| formula | system | theory | remark | result |
|---|---|---|---|---|
| clean (2×2)-reconstructed InP(111)A surface | neutral Ga atom on In's site, surface cell area 1.80 nm² | r2SCAN+rVV10 | - | Bader charge of the Ga atom (in the top atomic layer) 0.77 e; Bader charge of the Ga atom (in the third atomic layer) 0.90 e; Bader charge of the Ga atom (in the fifth atomic layer) 0.93 e |
| GaN(0001) with F at three quarters of a monolayer relative to the top Ga layer | top Ga atom (originally bonded to 3 N and 3 F) carrying 1 I (the surface has 1 F fewer), surface unit cell of 1.40 nm² | r2SCAN+rVV10 | the polar slab has an unscreened field | Bader charge of the Ga atom 1.60 e; outward displacement of the Ga atom -0.07 Å; length of the Ga atom's shortest bond to the surface 1.94 Å; number of the Ga atom's remaining bonds to the surface 3 |